compound	space group	case	theory	remark	result
Zr2SnPtSe4Te4	Cm, #8	-	BEEF-vdW	-	average DOS within approximately ±0.4 eV of the Fermi level 0.206 states/eV per atom; energy of mixing ΔE_mix (reference states: ZrPtSe2Te2 and ZrSnSe2Te2, both in space group Pm) 10.23 meV atom⁻¹
Ti4S2Se5Te	P3m1, #156	-	r²SCAN	-	average DOS within approximately ±0.4 eV of the Fermi level 0.353 states/eV per atom
Bi2Sb4As3Se3	P-1, #2	-	GGA-PBEsol	-	average DOS within approximately ±0.4 eV of the Fermi level 0.456 states/eV per atom; highest Gamma-point phonon wavenumber of the calculated cell 155.7 1/cm
Ca2EuLa3Zn3In3	Imm2, #44	-	GGA-PBEsol	-	average DOS within approximately ±0.4 eV of the Fermi level 1.099 states/eV per atom; spin polarisation near the Fermi level 41.28 %; highest Gamma-point phonon wavenumber of the calculated cell 169.3 1/cm; largest on-site spin moment 6.870 μB; energy of mixing ΔE_mix (reference states: CaLaZnIn and EuLaZnIn, both in space group F-43m) 3.398 meV atom⁻¹
La8AgAuAl2	I4/mmm, #139	+3% shear, axes [100] and [001]	HSE06	-	average DOS within approximately ±0.4 eV of the Fermi level 0.773 states/eV per atom; elastic strain energy 2.535 meV atom⁻¹; tangential stress 0.884 GPa
YRu6P4	P-6m2, #187	-	GGA-PBEsol	-	average DOS within approximately ±0.4 eV of the Fermi level 0.471 states/eV per atom; G_Hill 118.5 GPa; polycrystalline Young's modulus (Hill) 308.2 GPa; second-order elastic constant C11 433.0 GPa; second-order elastic constant C12 158.9 GPa; second-order elastic constant C13 191.8 GPa
Nb6RuAlC4	P-6m2	-	LDA	-	average DOS within approximately ±0.4 eV of the Fermi level 0.462 states/eV per atom
NiAl2	Fm-3m, #225	-	HSE06	doubtful	average DOS within approximately ±0.4 eV of the Fermi level 0.299 states/eV per atom
AlInGaBSb3As	Pm, #6	-	r²SCAN	-	average DOS within approximately ±0.4 eV of the Fermi level 0.076 states/eV per atom; highest Gamma-point phonon wavenumber of the calculated cell 520.8 1/cm; energy of mixing ΔE_mix (reference states: AlInGaBAs4 and AlInGaBSb4, both in space group Pm) 53.59 meV atom⁻¹
HfNiCuAl	Imm2, #44	-	r²SCAN	-	average DOS within approximately ±0.4 eV of the Fermi level 0.430 states/eV per atom; highest Gamma-point phonon wavenumber of the calculated cell 295.1 1/cm
Cr2NiPt5	I4/mmm, #139	-	GGA-PBEsol	-	average DOS within approximately ±0.4 eV of the Fermi level 1.136 states/eV per atom; spin polarisation near the Fermi level 58.07 %; G_Hill 121.5 GPa; polycrystalline Young's modulus (Hill) 314.3 GPa; highest Gamma-point phonon wavenumber of the calculated cell 238.4 1/cm; largest on-site spin moment 2.621 μB
Ti3As4	Pnma, #62	-	HSE06	-	average DOS within approximately ±0.4 eV of the Fermi level 0.357 states/eV per atom
Zr3Cu2AuGa3Sn3	P-1	-	r²SCAN	-	average DOS within approximately ±0.4 eV of the Fermi level 0.357 states/eV per atom; G_Hill 47.42 GPa; polycrystalline Young's modulus (Hill) 124.6 GPa; highest Gamma-point phonon wavenumber of the calculated cell 233.2 1/cm; energy of mixing ΔE_mix (reference states: ZrAuGaSn and ZrCuGaSn, both in space group Pmmm) 5.417 meV atom⁻¹; VRH Poisson's ratio 0.314
YSc2Rh3Ni3In3	Imm2	-	LDA	-	average DOS within approximately ±0.4 eV of the Fermi level 0.655 states/eV per atom
In8SnPb	C2/m, #12	-	HSE12	-	average DOS within approximately ±0.4 eV of the Fermi level 0.399 states/eV per atom; energy of mixing ΔE_mix (reference states: In4Sn and In4Pb, both in space group C2/m) 0.803 meV atom⁻¹
Sr2PtAuZn2Si4	C222	-	HSE06	-	average DOS within approximately ±0.4 eV of the Fermi level 0.221 states/eV per atom; highest Gamma-point phonon wavenumber of the calculated cell 390.1 1/cm; energy of mixing ΔE_mix (reference states: SrAuZnSi2 and SrPtZnSi2, both in space group I-4m2) -7.686 meV atom⁻¹
Y3InO	Pm-3m, #221	-	r²SCAN	-	average DOS within approximately ±0.4 eV of the Fermi level 0.623 states/eV per atom
InGaSb2P4	Amm2	-	optPBE-vdW	-	average DOS within approximately ±0.4 eV of the Fermi level 0.290 states/eV per atom
Au3Sn6BiSb2	C2/m, #12	[001] axis strained uniaxially by +0.75%	MVS	-	average DOS within approximately ±0.4 eV of the Fermi level 0.412 states/eV per atom
L12 Ni3Sn	Pm-3m, #221	-	vdW-DF2	-	average DOS within approximately ±0.4 eV of the Fermi level 1.042 states/eV per atom
SrPtNi	Imma	-	vdW-DF2	-	average DOS within approximately ±0.4 eV of the Fermi level 0.794 states/eV per atom
Ga2NAs	Pmc2_1, #26	-	r²SCAN	-	average DOS within approximately ±0.4 eV of the Fermi level 0.040 states/eV per atom
HfTiSn2S4Se4	P1	-	r²SCAN+D3(BJ)	-	average DOS within approximately ±0.4 eV of the Fermi level 0.185 states/eV per atom; highest Gamma-point phonon wavenumber of the calculated cell 328.0 1/cm; energy of mixing ΔE_mix (reference states: TiSnS2Se2 and HfSnS2Se2, both in space group Cm) 2.700 meV atom⁻¹
Ti6Zn2AlIn3	I4mm, #107	-	HSE06	-	average DOS within approximately ±0.4 eV of the Fermi level 0.612 states/eV per atom